{"formula": "SnCdCu2SeTe3", "sg": "Cm, No. 8", "case": "-3% axial strain in the [010] direction", "xc": "HISS", "energy relative to the unstrained cell [meV/atom]": 5.347, "uniaxial stress, positive in tension [GPa]": -1.993}
{"formula": "hcp ruthenium metal", "case": "-1.5% axial strain in the [0001] direction", "xc": "N12", "remark": "doubtful", "energy relative to the unstrained cell [meV/atom]": 5.251}